DFT results

Q: What does r2SCAN+rVV10 give for Sc2InS (R-3m)?
A: The Ep,mid/Ep,max of the three principal plasma energies is 1, the integrated solar absorptance A_sol of an optically flat surface is 46 %, the visible light transmission (VLT) at 10 nm film thickness is 28 %, the localised surface plasmon Q factor (−ε1/ε2) for 633 nm light is 0.08, the R at 633 nm is 58 % and the reflectivity difference ΔR between polarisations at λ = 633 nm is 5 points.

Q: What does r²SCAN give for Dy6Ni2Sn (#71)?
A: The Ep,mid/Ep,max of the three principal plasma energies is 0.99, the integrated solar absorptance A_sol of an optically flat surface is 44 %, the visible light transmission (VLT) at 10 nm film thickness is 28 %, the localised surface plasmon Q factor (−ε1/ε2) for 633 nm light is 0.12, the R at 633 nm is 54 % and the reflectivity difference ΔR between polarisations at λ = 633 nm is 13 points.

Q: What does r²SCAN give for Tm2Au2Sn (#136)?
A: The Ep,mid/Ep,max of the three principal plasma energies is 0.70, the integrated solar absorptance A_sol of an optically flat surface is 37 %, the visible light transmission (VLT) at 10 nm film thickness is 19 %, the localised surface plasmon Q factor (−ε1/ε2) for 633 nm light is 0.00, the R at 633 nm is 59 % and the reflectivity difference ΔR between polarisations at λ = 633 nm is 11 points.

Q: What does r2SCAN+rVV10 give for NiCu6Zn12 (#148)?
A: The Ep,mid/Ep,max of the three principal plasma energies is 1, the integrated solar absorptance A_sol of an optically flat surface is 29 %, the visible light transmission (VLT) at 10 nm film thickness is 16 %, the localised surface plasmon Q factor (−ε1/ε2) for 1064 nm light is 0.58, the R at 1064 nm is 75 % and the reflectivity difference ΔR between polarisations at λ = 1064 nm is 6 points.

Q: What does r²SCAN give for Hf3Si (P42/n)?
A: The Ep,mid/Ep,max of the three principal plasma energies is 0.55, the integrated solar absorptance A_sol of an optically flat surface is 45 %, the visible light transmission (VLT) at 10 nm film thickness is 26 %, the localised surface plasmon Q factor (−ε1/ε2) for 633 nm light is 0.00, the R at 633 nm is 54 % and the reflectivity difference ΔR between polarisations at λ = 633 nm is 1 points.

Task: estimate the r²SCAN result for LiMn2Ni9 (#123).
Answer: Ep,mid/Ep,max of the three principal plasma energies 1, integrated solar absorptance A_sol of an optically flat surface 34 %, visible light transmission (VLT) at 200 nm film thickness 0.00 %, localised surface plasmon Q factor (−ε1/ε2) for 555 nm light 0.30, R at 555 nm 61 % and reflectivity difference ΔR between polarisations at λ = 555 nm 4 points

Task: estimate the r²SCAN result for Zr5Ge4 (#92).
Answer: Ep,mid/Ep,max of the three principal plasma energies 1, integrated solar absorptance A_sol of an optically flat surface 49 %, visible light transmission (VLT) at 10 nm film thickness 26 %, localised surface plasmon Q factor (−ε1/ε2) for 633 nm light 0.00, R at 633 nm 48 % and reflectivity difference ΔR between polarisations at λ = 633 nm 2 points

Task: estimate the r2SCAN+rVV10 result for Sc6FeAs2 (P-62m).
Answer: Ep,mid/Ep,max of the three principal plasma energies 0.82, integrated solar absorptance A_sol of an optically flat surface 51 %, visible light transmission (VLT) at 10 nm film thickness 35 %, localised surface plasmon Q factor (−ε1/ε2) for 633 nm light 0.00, R at 633 nm 46 % and reflectivity difference ΔR between polarisations at λ = 633 nm 3 points